Simulation summary

Task: estimate the PBEsol result for monoclinic YScTa₂Ir₄Sb₄ (space group Pm, monoclinic).
Answer: effective mass of electrons 0.62 m_e

Q: What does PBEsol give for the trigonal Ti₂CoNi₂Si₄(112̄0) surface (space group P3m1, trigonal) (3.8 Å thin film)?
A: The E_vac − E_F is 4.4 eV.

Q: What does r2SCAN give for a neutral O interstitial in SrRh2O6 (space group P-31m) (27-atom cell)?
A: The largest local magnetic moment (spin contribution) is 0.960 Bohr magnetons.

Task: estimate the HSE06 result for the monoclinic SrV₃O₈(110) surface (space group C2/m, monoclinic) (4.7 Å thin film).
Answer: calculated VBM–CBM gap 2.9 eV